First-principles data

formula, space group, case, method, density of states within about 0.4 eV of the Fermi level [states/eV per atom]
Ti3MnRh2, P4/mmm, "Zr atom occupying a Ti lattice site (Zr_Ti) (14-fold site), on 1 of 12 sublattice sites", r²SCAN+SOC, 0.692
Ba8Bi5Se, I-4, "neutral Ba vacancy (V_Ba) (9-fold site), periodic cell with 28 atoms", DFT-PBEsol, 0.708
fluorite-type PtAl2, Fm-3m, "Hg substituting for Al, 1 in 16", DFT-HSE06, 0.329
Ag2CuSbSe4, I-42m, -, DFT (LDA), 0.378